scalar-relativistic r2SCAN run on neutral Cr atom interacting with a neutral Ru atom in vacuum, lowest-energy state found, ratio of the interatomic potential to the unscreened nuclear repulsion (remark: not checked against measurements) finished: Coulomb screening factor for atoms 0.25 Å apart = 0.177, Coulomb screening factor for atoms 0.3 Å apart = 0.139, Coulomb screening factor for atoms 0.35 Å apart = 0.108, Coulomb screening factor for atoms 0.4 Å apart = 0.0863, Coulomb screening factor for atoms 0.45 Å apart = 0.0696, Coulomb screening factor for atoms 0.5 Å apart = 0.0567
scalar-relativistic r2SCAN run on neutral C atom interacting with a neutral Si atom in vacuum, lowest-energy state found, ratio of the interatomic potential to the unscreened nuclear repulsion (remark: not checked against measurements) finished: Coulomb screening factor for atoms 0.3 Å apart = 0.228, Coulomb screening factor for atoms 0.35 Å apart = 0.185, Coulomb screening factor for atoms 0.4 Å apart = 0.150, Coulomb screening factor for atoms 0.45 Å apart = 0.122, Coulomb screening factor for atoms 0.5 Å apart = 0.100, Coulomb screening factor for atoms 0.6 Å apart = 0.0692
scalar-relativistic r2SCAN run on neutral Be atom interacting with a neutral Rh atom in vacuum, lowest-energy state found, ratio of the interatomic potential to the unscreened nuclear repulsion (remark: not checked against measurements) finished: Coulomb screening factor for atoms 0.4 Å apart = 0.113, Coulomb screening factor for atoms 0.45 Å apart = 0.0911, Coulomb screening factor for atoms 0.5 Å apart = 0.0744, Coulomb screening factor for atoms 0.6 Å apart = 0.0511, Coulomb screening factor for atoms 0.7 Å apart = 0.0353, Coulomb screening factor for atoms 0.8 Å apart = 0.0239
scalar-relativistic r2SCAN run on an isolated pair of neutral H and As atoms, lowest electronic state found, the interaction energy over the bare nuclei's repulsion (remark: not checked against measurements) finished: Coulomb screening factor for atoms 0.05 Å apart = 0.678, Coulomb screening factor for atoms 0.07 Å apart = 0.596, Coulomb screening factor for atoms 0.1 Å apart = 0.500, Coulomb screening factor for atoms 0.125 Å apart = 0.437, Coulomb screening factor for atoms 0.15 Å apart = 0.384, Coulomb screening factor for atoms 0.2 Å apart = 0.294
scalar-relativistic r2SCAN run on an isolated pair of neutral Mn and Pb atoms, lowest electronic state found, the interaction energy over the bare nuclei's repulsion (remark: not checked against measurements; lacks spin-orbit coupling, which matters here) finished: Coulomb screening factor for atoms 1 Å apart = 0.00648, Coulomb screening factor for atoms 1.1 Å apart = 0.00470, Coulomb screening factor for atoms 1.2 Å apart = 0.00343, Coulomb screening factor for atoms 1.3 Å apart = 0.00247, Coulomb screening factor for atoms 1.4 Å apart = 0.00175, Coulomb screening factor for atoms 1.5 Å apart = 0.00123
scalar-relativistic r2SCAN run on neutral Ar atom interacting with a neutral Sr atom in vacuum, lowest-energy state found, ratio of the interatomic potential to the unscreened nuclear repulsion (remark: not checked against measurements) finished: Coulomb screening factor for atoms 2 Å apart = 0.000950, Coulomb screening factor for atoms 2.2 Å apart = 0.000527, Coulomb screening factor for atoms 2.4 Å apart = 0.000298, Coulomb screening factor for atoms 2.6 Å apart = 0.000179, Coulomb screening factor for atoms 2.8 Å apart = 0.000116, Coulomb screening factor for atoms 3 Å apart = 8.2e-05
scalar-relativistic r2SCAN run on an isolated pair of neutral I and Bi atoms, lowest electronic state found, the interaction energy over the bare nuclei's repulsion (remark: not checked against measurements; lacks spin-orbit coupling, which matters here) finished: Coulomb screening factor for atoms 1.2 Å apart = 0.00320, Coulomb screening factor for atoms 1.3 Å apart = 0.00233, Coulomb screening factor for atoms 1.4 Å apart = 0.00171, Coulomb screening factor for atoms 1.5 Å apart = 0.00125, Coulomb screening factor for atoms 1.6 Å apart = 0.000913, Coulomb screening factor for atoms 1.8 Å apart = 0.000456
scalar-relativistic r2SCAN run on neutral K atom interacting with a neutral Se atom in vacuum, lowest-energy state found, ratio of the interatomic potential to the unscreened nuclear repulsion (remark: not checked against measurements) finished: Coulomb screening factor for atoms 1.8 Å apart = 0.000844, Coulomb screening factor for atoms 2 Å apart = 0.000188, Coulomb screening factor for atoms 2.2 Å apart = -0.000229, Coulomb screening factor for atoms 2.4 Å apart = -0.000485
scalar-relativistic r2SCAN run on neutral S atom interacting with a neutral Kr atom in vacuum, lowest-energy state found, ratio of the interatomic potential to the unscreened nuclear repulsion (remark: not checked against measurements) finished: Coulomb screening factor for atoms 1.1 Å apart = 0.0103, Coulomb screening factor for atoms 1.2 Å apart = 0.00736, Coulomb screening factor for atoms 1.3 Å apart = 0.00518, Coulomb screening factor for atoms 1.4 Å apart = 0.00360, Coulomb screening factor for atoms 1.5 Å apart = 0.00248, Coulomb screening factor for atoms 1.6 Å apart = 0.00170
scalar-relativistic r2SCAN run on neutral Al atom interacting with a neutral Ba atom in vacuum, lowest-energy state found, ratio of the interatomic potential to the unscreened nuclear repulsion (remark: not checked against measurements) finished: Coulomb screening factor for atoms 0.25 Å apart = 0.182, Coulomb screening factor for atoms 0.3 Å apart = 0.146, Coulomb screening factor for atoms 0.35 Å apart = 0.117, Coulomb screening factor for atoms 0.4 Å apart = 0.0937, Coulomb screening factor for atoms 0.45 Å apart = 0.0763, Coulomb screening factor for atoms 0.5 Å apart = 0.0632
scalar-relativistic r2SCAN run on neutral As atom interacting with a second neutral As atom in vacuum, lowest-energy state found, ratio of the interatomic potential to the unscreened nuclear repulsion (remark: not checked against measurements) finished: Coulomb screening factor for atoms 0.25 Å apart = 0.176, Coulomb screening factor for atoms 0.3 Å apart = 0.137, Coulomb screening factor for atoms 0.35 Å apart = 0.106, Coulomb screening factor for atoms 0.4 Å apart = 0.0844, Coulomb screening factor for atoms 0.45 Å apart = 0.0681, Coulomb screening factor for atoms 0.5 Å apart = 0.0550
scalar-relativistic r2SCAN run on an isolated pair of neutral Nb and Rh atoms, lowest electronic state found, the interaction energy over the bare nuclei's repulsion (remark: not checked against measurements) finished: Coulomb screening factor for atoms 1.3 Å apart = 0.00181, Coulomb screening factor for atoms 1.4 Å apart = 0.00106, Coulomb screening factor for atoms 1.5 Å apart = 0.000541, Coulomb screening factor for atoms 1.6 Å apart = 0.000196, Coulomb screening factor for atoms 1.8 Å apart = -0.000173, Coulomb screening factor for atoms 2 Å apart = -0.000303
scalar-relativistic r2SCAN run on an isolated pair of neutral Cu and Ir atoms, lowest electronic state found, the interaction energy over the bare nuclei's repulsion (remark: not checked against measurements) finished: Coulomb screening factor for atoms 0.8 Å apart = 0.0108, Coulomb screening factor for atoms 0.9 Å apart = 0.00719
scalar-relativistic r2SCAN run on neutral Fe atom interacting with a neutral Bi atom in vacuum, lowest-energy state found, ratio of the interatomic potential to the unscreened nuclear repulsion (remark: not checked against measurements) finished: Coulomb screening factor for atoms 0.8 Å apart = 0.0126, Coulomb screening factor for atoms 0.9 Å apart = 0.00883
scalar-relativistic r2SCAN run on an isolated pair of neutral C and S atoms, lowest electronic state found, the interaction energy over the bare nuclei's repulsion (remark: not checked against measurements) finished: Coulomb screening factor for atoms 0.8 Å apart = 0.0374, Coulomb screening factor for atoms 0.9 Å apart = 0.0229, Coulomb screening factor for atoms 1 Å apart = 0.0119, Coulomb screening factor for atoms 1.1 Å apart = 0.00408, Coulomb screening factor for atoms 1.2 Å apart = -0.00123, Coulomb screening factor for atoms 1.3 Å apart = -0.00468
scalar-relativistic r2SCAN run on an isolated pair of neutral Tc and Pt atoms, lowest electronic state found, the interaction energy over the bare nuclei's repulsion (remark: not checked against measurements; r2SCAN's free Tc atom has a configuration that isn't the lowest in CCSD(T); lacks spin-orbit coupling, which matters here) finished: Coulomb screening factor for atoms 1.8 Å apart = 2.31e-05, Coulomb screening factor for atoms 2 Å apart = -0.000130, Coulomb screening factor for atoms 2.2 Å apart = -0.000191
scalar-relativistic r2SCAN run on neutral O atom interacting with a neutral Ta atom in vacuum, lowest-energy state found, ratio of the interatomic potential to the unscreened nuclear repulsion (remark: not checked against measurements) finished: Coulomb screening factor for atoms 0.2 Å apart = 0.218, Coulomb screening factor for atoms 0.25 Å apart = 0.167, Coulomb screening factor for atoms 0.3 Å apart = 0.130, Coulomb screening factor for atoms 0.35 Å apart = 0.101, Coulomb screening factor for atoms 0.4 Å apart = 0.0792, Coulomb screening factor for atoms 0.45 Å apart = 0.0630
scalar-relativistic r2SCAN run on neutral Ni atom interacting with a neutral Lu atom in vacuum, lowest-energy state found, ratio of the interatomic potential to the unscreened nuclear repulsion (remark: not checked against measurements) finished: Coulomb screening factor for atoms 0.3 Å apart = 0.113, Coulomb screening factor for atoms 0.35 Å apart = 0.0874, Coulomb screening factor for atoms 0.4 Å apart = 0.0671, Coulomb screening factor for atoms 0.45 Å apart = 0.0523, Coulomb screening factor for atoms 0.5 Å apart = 0.0414, Coulomb screening factor for atoms 0.6 Å apart = 0.0266
scalar-relativistic r2SCAN run on neutral Rb atom interacting with a neutral La atom in vacuum, lowest-energy state found, ratio of the interatomic potential to the unscreened nuclear repulsion (remark: not checked against measurements; r2SCAN's free La atom has a configuration that isn't the lowest in CCSD(T)) finished: Coulomb screening factor for atoms 3 Å apart = -1.34e-05, Coulomb screening factor for atoms 3.25 Å apart = -3.96e-05
scalar-relativistic r2SCAN run on neutral C atom interacting with a neutral Sr atom in vacuum, lowest-energy state found, ratio of the interatomic potential to the unscreened nuclear repulsion (remark: not checked against measurements) finished: Coulomb screening factor for atoms 0.125 Å apart = 0.406, Coulomb screening factor for atoms 0.15 Å apart = 0.351, Coulomb screening factor for atoms 0.2 Å apart = 0.272, Coulomb screening factor for atoms 0.25 Å apart = 0.220, Coulomb screening factor for atoms 0.3 Å apart = 0.179, Coulomb screening factor for atoms 0.35 Å apart = 0.144
scalar-relativistic r2SCAN run on neutral Ar atom interacting with a neutral Cu atom in vacuum, lowest-energy state found, ratio of the interatomic potential to the unscreened nuclear repulsion (remark: not checked against measurements) finished: Coulomb screening factor for atoms 1.8 Å apart = 0.000400, Coulomb screening factor for atoms 2 Å apart = 0.000170, Coulomb screening factor for atoms 2.2 Å apart = 7.5e-05, Coulomb screening factor for atoms 2.4 Å apart = 3.52e-05, Coulomb screening factor for atoms 2.6 Å apart = 1.66e-05, Coulomb screening factor for atoms 2.8 Å apart = 6.38e-06
scalar-relativistic r2SCAN run on neutral H atom interacting with a neutral Zn atom in vacuum, lowest-energy state found, ratio of the interatomic potential to the unscreened nuclear repulsion (remark: not checked against measurements) finished: Coulomb screening factor for atoms 0.6 Å apart = 0.0502, Coulomb screening factor for atoms 0.7 Å apart = 0.0345, Coulomb screening factor for atoms 0.8 Å apart = 0.0231, Coulomb screening factor for atoms 0.9 Å apart = 0.0147, Coulomb screening factor for atoms 1 Å apart = 0.00837, Coulomb screening factor for atoms 1.1 Å apart = 0.00379
scalar-relativistic r2SCAN run on neutral C atom interacting with a neutral Ga atom in vacuum, lowest-energy state found, ratio of the interatomic potential to the unscreened nuclear repulsion (remark: not checked against measurements) finished: Coulomb screening factor for atoms 0.9 Å apart = 0.0154, Coulomb screening factor for atoms 1 Å apart = 0.0107, Coulomb screening factor for atoms 1.1 Å apart = 0.00705, Coulomb screening factor for atoms 1.2 Å apart = 0.00430, Coulomb screening factor for atoms 1.3 Å apart = 0.00228, Coulomb screening factor for atoms 1.4 Å apart = 0.000841
scalar-relativistic r2SCAN run on an isolated pair of neutral Nb and W atoms, lowest electronic state found, the interaction energy over the bare nuclei's repulsion (remark: not checked against measurements) finished: Coulomb screening factor for atoms 0.35 Å apart = 0.0815, Coulomb screening factor for atoms 0.4 Å apart = 0.0639, Coulomb screening factor for atoms 0.45 Å apart = 0.0504, Coulomb screening factor for atoms 0.5 Å apart = 0.0394, Coulomb screening factor for atoms 0.6 Å apart = 0.0249, Coulomb screening factor for atoms 0.7 Å apart = 0.0165
scalar-relativistic r2SCAN run on neutral Ge atom interacting with a neutral Re atom in vacuum, lowest-energy state found, ratio of the interatomic potential to the unscreened nuclear repulsion (remark: not checked against measurements; lacks spin-orbit coupling, which matters here) finished: Coulomb screening factor for atoms 1 Å apart = 0.00518, Coulomb screening factor for atoms 1.1 Å apart = 0.00359, Coulomb screening factor for atoms 1.2 Å apart = 0.00250, Coulomb screening factor for atoms 1.3 Å apart = 0.00172, Coulomb screening factor for atoms 1.4 Å apart = 0.00115, Coulomb screening factor for atoms 1.5 Å apart = 0.000747
scalar-relativistic r2SCAN run on neutral B atom interacting with a neutral Ta atom in vacuum, lowest-energy state found, ratio of the interatomic potential to the unscreened nuclear repulsion (remark: not checked against measurements) finished: Coulomb screening factor for atoms 0.15 Å apart = 0.306, Coulomb screening factor for atoms 0.2 Å apart = 0.224, Coulomb screening factor for atoms 0.25 Å apart = 0.170, Coulomb screening factor for atoms 0.3 Å apart = 0.133, Coulomb screening factor for atoms 0.35 Å apart = 0.105, Coulomb screening factor for atoms 0.4 Å apart = 0.0835
scalar-relativistic r2SCAN run on neutral Sc atom interacting with a neutral Ag atom in vacuum, lowest-energy state found, ratio of the interatomic potential to the unscreened nuclear repulsion (remark: not checked against measurements) finished: Coulomb screening factor for atoms 0.6 Å apart = 0.0412, Coulomb screening factor for atoms 0.7 Å apart = 0.0273, Coulomb screening factor for atoms 0.8 Å apart = 0.0182, Coulomb screening factor for atoms 0.9 Å apart = 0.0125, Coulomb screening factor for atoms 1 Å apart = 0.00874, Coulomb screening factor for atoms 1.1 Å apart = 0.00619
scalar-relativistic r2SCAN run on neutral Te atom interacting with a neutral Os atom in vacuum, lowest-energy state found, ratio of the interatomic potential to the unscreened nuclear repulsion (remark: not checked against measurements; lacks spin-orbit coupling, which matters here) finished: Coulomb screening factor for atoms 1.2 Å apart = 0.00274, Coulomb screening factor for atoms 1.3 Å apart = 0.00193, Coulomb screening factor for atoms 1.4 Å apart = 0.00133, Coulomb screening factor for atoms 1.5 Å apart = 0.000885, Coulomb screening factor for atoms 1.6 Å apart = 0.000568, Coulomb screening factor for atoms 1.8 Å apart = 0.000181
scalar-relativistic r2SCAN run on neutral H atom interacting with a neutral V atom in vacuum, lowest-energy state found, ratio of the interatomic potential to the unscreened nuclear repulsion (remark: not checked against measurements; r2SCAN's free V atom has a configuration that isn't the lowest in CCSD(T)) finished: Coulomb screening factor for atoms 0.8 Å apart = 0.0312, Coulomb screening factor for atoms 0.9 Å apart = 0.0199, Coulomb screening factor for atoms 1 Å apart = 0.0111, Coulomb screening factor for atoms 1.1 Å apart = 0.00408, Coulomb screening factor for atoms 1.2 Å apart = -0.00142, Coulomb screening factor for atoms 1.3 Å apart = -0.00567
scalar-relativistic r2SCAN run on neutral S atom interacting with a neutral Ba atom in vacuum, lowest-energy state found, ratio of the interatomic potential to the unscreened nuclear repulsion (remark: not checked against measurements) finished: Coulomb screening factor for atoms 0.6 Å apart = 0.0427, Coulomb screening factor for atoms 0.7 Å apart = 0.0301, Coulomb screening factor for atoms 0.8 Å apart = 0.0221, Coulomb screening factor for atoms 0.9 Å apart = 0.0169, Coulomb screening factor for atoms 1 Å apart = 0.0129, Coulomb screening factor for atoms 1.1 Å apart = 0.00974
scalar-relativistic r2SCAN run on neutral H atom interacting with a neutral Mn atom in vacuum, lowest-energy state found, ratio of the interatomic potential to the unscreened nuclear repulsion (remark: not checked against measurements) finished: Coulomb screening factor for atoms 0.25 Å apart = 0.273, Coulomb screening factor for atoms 0.3 Å apart = 0.218, Coulomb screening factor for atoms 0.35 Å apart = 0.173, Coulomb screening factor for atoms 0.4 Å apart = 0.138, Coulomb screening factor for atoms 0.45 Å apart = 0.111, Coulomb screening factor for atoms 0.5 Å apart = 0.0892
scalar-relativistic r2SCAN run on neutral Sb atom interacting with a neutral Hf atom in vacuum, lowest-energy state found, ratio of the interatomic potential to the unscreened nuclear repulsion (remark: not checked against measurements) finished: Coulomb screening factor for atoms 0.4 Å apart = 0.0613, Coulomb screening factor for atoms 0.45 Å apart = 0.0474, Coulomb screening factor for atoms 0.5 Å apart = 0.0373, Coulomb screening factor for atoms 0.6 Å apart = 0.0243, Coulomb screening factor for atoms 0.7 Å apart = 0.0162, Coulomb screening factor for atoms 0.8 Å apart = 0.0109